First-principles data

Within ωB97X-D3(BJ), the gas-phase protonolysis TS for IrF5I + HI → IrF4I2 + HF (quartet path, step 1 of 2) is found to have a r(H–F) for the bond made in the reaction of 2.55 Å and a hydrogen-fluorine bond order from Mayer analysis for the bond that the reaction forms of 0.00.
Within ωB97X-D3(BJ), the product complex of the gas-phase protolysis SiF4 + CH3C(O)OH → SiF3OC(CH3)(O) + HF (singlet) is found to have a r(H–F) for the bond made in the reaction of 0.95 Å and a hydrogen-fluorine bond order from Mayer analysis for the bond that the reaction forms of 0.93.
Within ωB97X-D3(BJ), the transition state of the gas-phase protolysis MoF5 + (CH3)2NNH2 → Mo(CH3N(CH3)NH)F4 + HF (doublet path) is found to have an incipient H–F bond distance of 1.11 Å and a forming-bond H-F Mayer BO of 0.56.
the product-complex minimum on the gas-phase potential energy surface for the protolysis GaF2I + HI → GaFI2 + HF (multiplicity: singlet) was studied in ωB97X-D3(BJ), where its r(H–F) for the bond made in the reaction equals 0.94 Å and its hydrogen-fluorine bond order from Mayer analysis for the bond that the reaction forms equals 0.90.